Computed values

- YOF(0001) covered by MoO3(100): r²SCAN+rVV10 interface separation energy 0.172 J/m^2, d_min (film–substrate) 2.49 Å, potential step due to the interface dipole 8.87e-06 eV
- ZnTe(110) covered by CuGaTe2(110): r²SCAN+rVV10 interface separation energy 0.902 J/m^2, d_min (film–substrate) 2.55 Å, potential step due to the interface dipole 0.0417 eV
- Sb2S3(101) covered by cubic LaAlO3(110): r²SCAN+rVV10 interface separation energy 0.648 J/m^2, d_min (film–substrate) 2.09 Å, potential step due to the interface dipole -0.606 eV
- YCrO3(110) covered by hexagonal MoS2(0001): r²SCAN+rVV10 interface separation energy 0.444 J/m^2, d_min (film–substrate) 3.00 Å, potential step due to the interface dipole 0.907 eV
- Pm-3m HoMg(100) on Pmc21 AlGaN2(010) [wurtzite (10-10)], fit 4: r²SCAN+rVV10 (remark: this method failed a lab check: work of separation) interface separation energy 2.77 J/m^2
- trigonal La2O3(0001) covered by Pt(110), fit 3: r²SCAN+rVV10 (remark: this method failed a lab check: work of separation) interface separation energy 1.58 J/m^2
- monoclinic BiVO4(010) covered by Gd2Ti2O7(100): r²SCAN+rVV10 interface separation energy 1.28 J/m^2, d_min (film–substrate) 2.11 Å, potential step due to the interface dipole -0.460 eV
- Fm-3m TiN(100) on P-3m1 Ge2Sb2Te5(0001): r²SCAN+rVV10 (remark: this method failed a lab check: work of separation) interface separation energy 0.605 J/m^2